Calculated properties

1. ZrGeO4 (I41md), on the lattice of ZrPbO4: DFT (r2SCAN) lowest optical phonon frequency at Γ (imaginary shown as negative) -249.3 cm⁻¹
2. W₅Mo₄ (C2/m, no. 12): DFT (r2SCAN) lowest optical phonon frequency at Γ (imaginary shown as negative) 96.43 cm⁻¹